As6In10P3Sb (space group P1) by rSCAN (remark: doubtful: it includes the strain energy of another functional's geometry) -> mixing energy relative to In5P2As3 and In5Sb2As3 in the C2 structure 6.981 meV per atom